spinel nickel germanate, gap: HSE06, wavelength: 589, thickness: 500
functional: r2SCAN with independent particles and HSE06's gap
α(589 nm): 0.00 per μm
photovoltaic efficiency limit for an absorber thickness of 500 nm: 0.0 %
IPA optical dielectric constant: 4.16
Abbe value: 27.0

O3-type sodium chromite, gap: own, wavelength: 589, thickness: 500
functional: r2SCAN+U with independent particles and r2SCAN+U's gap
α(589 nm): 0.00 per μm
photovoltaic efficiency limit for an absorber thickness of 500 nm: 0.9 %
IPA optical dielectric constant: 4.26
Abbe value: 18.3